{"formula": "quartz-type GeO2", "case": "fluorine–silicon defect pair (F_O–Si_Ge), charge 0, spin 1/2, about C1 symmetry, nucleus: O with 2 Ge at 1.74 to 1.78 Å, 1.78 Å from the atom with the most spin", "xc": "HSE06", "remark": "this charge is never the stable one", "smallest-magnitude principal value of the ¹⁷O hyperfine tensor [MHz]": -39.1, "¹⁷O HFC principal value Aii (second largest in magnitude) [MHz]": -40.6, "¹⁷O A-tensor eigenvalue of largest magnitude [MHz]": -104, "core-polarisation term of the isotropic ¹⁷O HFCC [MHz]": 17.1}
{"formula": "α-Al2O3", "sg": "R-3c", "case": "C on Al's site next to Zn on Al's site, charge +1, spin 1/2, about C1 symmetry, nucleus: O with 4 Al at 1.87 to 2.02 Å, 2.53 Å from the atom with the most spin", "xc": "HSE06", "smallest-magnitude principal value of the ¹⁷O hyperfine tensor [MHz]": 1.42, "¹⁷O HFC principal value Aii (second largest in magnitude) [MHz]": 1.50, "¹⁷O A-tensor eigenvalue of largest magnitude [MHz]": -43.7, "core-polarisation term of the isotropic ¹⁷O HFCC [MHz]": 12.4}
{"formula": "low quartz (SiO2)", "case": "fluorine–hafnium defect pair (F_O–Hf_Si), charge 0, spin 1/2, about C1 symmetry, nucleus: O with 1 Si at 1.60 Å and 1 Hf at 1.91 Å, 4.58 Å from the atom with the most spin", "xc": "HSE06", "remark": "this charge is never the stable one", "smallest-magnitude principal value of the ¹⁷O hyperfine tensor [MHz]": -12.9, "¹⁷O HFC principal value Aii (second largest in magnitude) [MHz]": -13.2, "¹⁷O A-tensor eigenvalue of largest magnitude [MHz]": -22.5, "core-polarisation term of the isotropic ¹⁷O HFCC [MHz]": 2.27}
{"formula": "bixbyite In2O3", "sg": "Ia-3", "case": "Ir on In's site, charge +1, spin 1/2, on the In site with 6 O at a mean 2.18 Å, about Ci symmetry, nucleus: O with 4 In at 2.11 to 2.24 Å, 4.07 Å from the atom with the most spin, mean of 2 alike", "xc": "HSE06", "smallest-magnitude principal value of the ¹⁷O hyperfine tensor [MHz]": -2.58, "¹⁷O HFC principal value Aii (second largest in magnitude) [MHz]": -2.74, "¹⁷O A-tensor eigenvalue of largest magnitude [MHz]": -8.22, "core-polarisation term of the isotropic ¹⁷O HFCC [MHz]": 1.47}
{"formula": "zircon (ZrSiO4)", "case": "vacancy–vacancy defect pair (V_O–V_Si), charge -3, spin 1/2, about Cs symmetry, nucleus: O with 1 Si at 1.60 Å and 2 Zr at 2.12 to 2.26 Å, 5.82 Å from the atom with the most spin", "xc": "HSE06", "smallest-magnitude principal value of the ¹⁷O hyperfine tensor [MHz]": -8.07, "¹⁷O HFC principal value Aii (second largest in magnitude) [MHz]": -8.28, "¹⁷O A-tensor eigenvalue of largest magnitude [MHz]": -10.6, "core-polarisation term of the isotropic ¹⁷O HFCC [MHz]": 0.36}
{"formula": "beta-Ga2O3", "sg": "C2/m", "case": "Al on Ga's site next to Li on Ga's site, charge 0, spin 1, on the Ga site with 4 O at a mean 1.84 Å and the Ga site with 6 O at a mean 2.00 Å, about C1 symmetry, nucleus: O with 3 Ga at 1.85 to 1.99 Å, 3.94 Å from the atom with the most spin", "xc": "HSE06", "smallest-magnitude principal value of the ¹⁷O hyperfine tensor [MHz]": -4.39, "¹⁷O HFC principal value Aii (second largest in magnitude) [MHz]": -4.51, "¹⁷O A-tensor eigenvalue of largest magnitude [MHz]": -37.7, "core-polarisation term of the isotropic ¹⁷O HFCC [MHz]": 9.33}
{"formula": "baddeleyite-type HfO2", "case": "tin–strontium defect pair (Sn_Hf–Sr_Hf), charge -1, spin 1/2, about C1 symmetry, nucleus: O with 3 Hf at 2.05 to 2.12 Å, 2.71 Å from the atom with the most spin", "xc": "HSE06", "remark": "this charge is never the stable one", "smallest-magnitude principal value of the ¹⁷O hyperfine tensor [MHz]": -1.01, "¹⁷O HFC principal value Aii (second largest in magnitude) [MHz]": -1.13, "¹⁷O A-tensor eigenvalue of largest magnitude [MHz]": -12.2, "core-polarisation term of the isotropic ¹⁷O HFCC [MHz]": 2.91}
{"formula": "zircon-type HfSiO4", "case": "bismuth on the hafnium site (Bi_Hf), charge 0, spin 1/2, about D2d symmetry, nucleus: O with 1 Si at 1.62 Å and 2 Hf at 2.09 to 2.29 Å, 4.57 Å from the atom with the most spin, mean of 4 alike", "xc": "HSE06", "smallest-magnitude principal value of the ¹⁷O hyperfine tensor [MHz]": -3.13, "¹⁷O HFC principal value Aii (second largest in magnitude) [MHz]": -3.16, "¹⁷O A-tensor eigenvalue of largest magnitude [MHz]": -11.3, "core-polarisation term of the isotropic ¹⁷O HFCC [MHz]": 2.13}
{"formula": "monoclinic ZrO2", "sg": "P21/c", "case": "Sn on Zr's site, charge -1, spin 1/2, about C1 symmetry, nucleus: O with 2 Zr at 2.01 to 2.12 Å and 1 Sn at 2.07 Å, 2.07 Å from the atom with the most spin", "xc": "HSE06", "remark": "this charge is never the stable one", "smallest-magnitude principal value of the ¹⁷O hyperfine tensor [MHz]": -54.4, "¹⁷O HFC principal value Aii (second largest in magnitude) [MHz]": -54.5, "¹⁷O A-tensor eigenvalue of largest magnitude [MHz]": -82.3, "core-polarisation term of the isotropic ¹⁷O HFCC [MHz]": 6.80}
{"formula": "ZnO", "case": "sulfur–vacancy defect pair (S_O–V_Zn), charge +1, spin 1/2, about C1 symmetry, nucleus: O with 4 Zn at 1.92 to 1.99 Å, 3.15 Å from the atom with the most spin", "xc": "HSE06", "smallest-magnitude principal value of the ¹⁷O hyperfine tensor [MHz]": -2.80, "¹⁷O HFC principal value Aii (second largest in magnitude) [MHz]": -3.00, "¹⁷O A-tensor eigenvalue of largest magnitude [MHz]": -13.5, "core-polarisation term of the isotropic ¹⁷O HFCC [MHz]": 2.79}
{"formula": "C-type Y2O3", "case": "hafnium–hafnium defect pair (Hf_Y–Hf_Y), charge -1, spin 1/2, on the Y site with 6 O at a mean 2.28 Å and the Y site with 6 O at a mean 2.28 Å, about C1 symmetry, nucleus: O with 4 Y at 2.23 to 2.34 Å, 2.27 Å from the atom with the most spin", "xc": "HSE06", "smallest-magnitude principal value of the ¹⁷O hyperfine tensor [MHz]": -11.9, "¹⁷O HFC principal value Aii (second largest in magnitude) [MHz]": -12.2, "¹⁷O A-tensor eigenvalue of largest magnitude [MHz]": -20.6, "core-polarisation term of the isotropic ¹⁷O HFCC [MHz]": 1.77}
{"formula": "h-BN", "sg": "P63/mmc", "case": "Mg on B's site next to O on N's site, at the measured lattice, charge -1, spin 1/2, about Cs symmetry, nucleus: O with 2 B at 1.40 to 1.41 Å and 1 Mg at 2.01 Å, part of the defect, 3.48 Å from the atom with the most spin", "xc": "HSE06", "smallest-magnitude principal value of the ¹⁷O hyperfine tensor [MHz]": -24.6, "¹⁷O HFC principal value Aii (second largest in magnitude) [MHz]": -24.6, "¹⁷O A-tensor eigenvalue of largest magnitude [MHz]": -37.6, "core-polarisation term of the isotropic ¹⁷O HFCC [MHz]": 2.86}
{"formula": "HfZrO4", "sg": "Pc", "case": "Al on Hf's site next to W on Hf's site, polar orthorhombic phase, Hf and Zr in alternate (001) planes, charge -2, spin 3/2, about C1 symmetry, nucleus: O with 2 Zr at 2.01 to 2.14 Å and 1 W at 2.07 Å, 2.07 Å from the atom with the most spin", "xc": "HSE06", "smallest-magnitude principal value of the ¹⁷O hyperfine tensor [MHz]": 1.23, "¹⁷O HFC principal value Aii (second largest in magnitude) [MHz]": -4.24, "¹⁷O A-tensor eigenvalue of largest magnitude [MHz]": -4.97, "core-polarisation term of the isotropic ¹⁷O HFCC [MHz]": 1.26}
{"formula": "MgO", "case": "boron–boron defect pair (B_Mg–B_Mg), charge -1, spin 1/2, about C2v symmetry, nucleus: O with 1 B at 1.50 Å and 5 Mg at 2.10 to 2.24 Å, 1.5 Å from the atom with the most spin, mean of 2 alike", "xc": "HSE06", "smallest-magnitude principal value of the ¹⁷O hyperfine tensor [MHz]": 2.99, "¹⁷O HFC principal value Aii (second largest in magnitude) [MHz]": 4.01, "¹⁷O A-tensor eigenvalue of largest magnitude [MHz]": -15.0, "core-polarisation term of the isotropic ¹⁷O HFCC [MHz]": 3.88}
{"formula": "hexagonal La2O3", "case": "fluorine–vacancy defect pair (F_O–V_O), charge -1, spin 1, on the O site with 6 La at a mean 2.73 Å and the O site with 4 La at a mean 2.39 Å, about Cs symmetry, nucleus: O with 4 La at 2.32 to 2.41 Å, 4.54 Å from the atom with the most spin, mean of 2 alike", "xc": "HSE06", "smallest-magnitude principal value of the ¹⁷O hyperfine tensor [MHz]": 0.70, "¹⁷O HFC principal value Aii (second largest in magnitude) [MHz]": 1.82, "¹⁷O A-tensor eigenvalue of largest magnitude [MHz]": -4.50, "core-polarisation term of the isotropic ¹⁷O HFCC [MHz]": 0.99}